Simulation summary

Formula & Symmetry & System & experimental value & Method & Result \\
\hline
lanthanum rhodium boride LaRh₃B₂ & No. 191 & compare: mixture & - & PBEsol against the same mixture relaxed again & PBEsol energy relative to the mixture of competing phases -6 meV atom⁻¹ \\
φ-Al₁₀Mn₃ & - & - & density = 3.708 g/cm³ (X-ray) & DFT-r2SCAN & mass density 3.75 g/cc; formation energy with respect to competing phases -12 meV atom⁻¹; atomisation energy per atom 3.72 eV/atom; electronic density of states at the Fermi level N(EF) 0.33 per eV per atom \\